We ran HSE06 on SrPd2In (R-3m) (remark: without LO-TO splitting) and found that its top zone-centre optical mode is 179 cm-1.